Q: What does optB88-vdW give for a two-dimensional (2D) nanosheet of TlNbOBr₄ [C2] (2 layers)?
A: The conduction-band effective mass is 0.60 m_0.

Task: estimate the r²SCAN result for the (110) surface of MgAuSb [F-43m] (11.4 Å film).
Answer: density of states within about 0.2 eV of the Fermi energy 0.197 states/eV per atom